r²SCAN+U gives triclinic Eu2CoS2O14Te2 (space group P-1, #2) a field gradient Vzz (Co) of -10.7 ×10²¹ V/m², a field gradient's asymmetry (Co) of 0.77, a quadrupole coupling size (Co) of 109 MHz, a highest NQR line (Co) of 21.8 MHz, a field gradient Vzz (Te) of -48.2 ×10²¹ V/m² and a field gradient's asymmetry (Te) of 0.15.

HSE gives monoclinic HfY2CaP4 (space group P2/m, #10) a calculated band gap of 0.00 eV.

r²SCAN+U gives trigonal IrPtCoO6 (space group P-31c, #163) a field gradient Vzz (Co) of 10.1 ×10²¹ V/m², a field gradient's asymmetry (Co) of 0.00, a quadrupole coupling size (Co) of 103 MHz, a highest NQR line (Co) of 22.0 MHz, a field gradient Vzz (O) of -9.63 ×10²¹ V/m² and a field gradient's asymmetry (O) of 0.43.

r²SCAN predicts that RhPd3Pt4 (space group I4/mmm) has a formation energy of -0.02 eV per atom.